Calculated properties

PBEsol on r2SCAN+rVV10 geometries predicts that a slab model of the orthorhombic Pca21 ZrO2 (101) surface (free-standing, 8 cation layers) (polar c axis, F⁻ adsorption on the positive face and H⁺ adsorption on the negative face, 1 of each per 37 Å² surface cell) (remark: not checked against measurements) has a γ_surf (mean of both faces, relative to the crystal and free HF at 0 K) of 1.05 J m-2, an energy with respect to the bulk monoclinic (P21/c) phase and isolated HF at 0 K of 354.9 meV per cation, an energy of the parent bulk crystal relative to the bulk monoclinic (P21/c) phase of 52.3 meV per cation and a HF adsorption energy per pair of charges placed on the faces, relative to the clean slab (negative if exothermic) of -3.415 eV.
HSE06 on r2SCAN+rVV10 geometries predicts that a slab model of the tetragonal HfO2 (110) surface (P42/nmc, free-standing, 6 cation layers) (indices referred to a 3.6 × 3.6 × 5.2 Å cell, 1 × (2 N substituting for 3 O) per 26 Å² surface cell on each side) (remark: not checked against measurements; it may have no barrier to the lower form; only metastable) has a γ_surf (mean of both faces, relative to the crystal and free NH3 and H2O at 0 K) of 4.50 J m-2, an energy measured from bulk monoclinic (P21/c) and reservoirs of free NH3 and H2O at 0 K of 1370.4 meV per cation and an absolute difference in E_vac between the top and bottom surfaces of 0.01 eV.
one-shot HSE06 on r2SCAN+rVV10 orbitals and geometries predicts that a slab model of the orthorhombic Pca21 Hf0.5Zr0.5O2 (011) surface (free-standing, 12 cation layers) (polar c axis, alternating Hf/Zr planes, 1 × (F⁻ added to the positive face, O → F on the negative face) per 37 Å² surface cell) (remark: not checked against measurements) has a γ_surf (mean of both faces, relative to the crystal and free HF and H2O at 0 K) of 0.86 J m-2, an energy measured from bulk monoclinic (P21/c) and reservoirs of free HF and H2O at 0 K of 234.0 meV per cation and an energy of the parent bulk crystal relative to the bulk monoclinic (P21/c) phase of 66.1 meV per cation.